As dangling bond (backed by two Ga and one In) with added OH near the interface of Al2O3 on In0.5Ga0.5As(110), 0.6 Å below interface 1 on the In₀.₅Ga₀.₅As side, top Al₂O₃/In₀.₅Ga₀.₅As(110) interface | HSE (remark: one site in one model; the defect moves or rebonds away from this site; the site was built around H, so may be tight; a lower structure may be missing; the passivant doesn't stay bonded at the defect; its depth differs with its charge; not checked against measurements) | passivation energy relative to molecular O₂ and H₂, E_F at In₀.₅Ga₀.₅As mid-gap, negative when exothermic -2.95 eV | ΔE_r of passivation by H₂O releasing 1/2 H₂ (ΔE_r < 0 exothermic), E_F = midgap of In₀.₅Ga₀.₅As -0.33 eV
O dangling bond (backed by one Si) with added OH near the interface of SiO2 on Si(001) (model 2), d_int = 3.8 Å (in a-SiO₂, from interface #2) | HISS (remark: one site in one model; its depth differs with its charge; the site was built around H, so may be tight; a lower structure may be missing; not checked against measurements) | passivation ΔE referenced to molecular O₂ and H₂, midgap Fermi level of Si, negative if exothermic -0.88 eV | H₂O passivation energy E_pass with 1/2 H₂ evolved (E_F = E_v + E_g/2 of Si, exothermic if negative) 1.88 eV
Si dangling bond (backed by two Si and one Ge) with added OH near the interface of SiO2 on Si0.5Ge0.5(001) strained to Si, 0.8 Å from interface 2 on the Si₀.₅Ge₀.₅ side | HISS (remark: one site in one model; the site was built around H, so may be tight; a lower structure may be missing; its depth differs with its charge; not checked against measurements) | passivation energy relative to molecular O₂ and H₂, E_F at Si₀.₅Ge₀.₅ mid-gap, negative when exothermic -4.30 eV | ΔE_r of passivation by H₂O releasing 1/2 H₂ (ΔE_r < 0 exothermic), E_F = midgap of Si₀.₅Ge₀.₅ -1.54 eV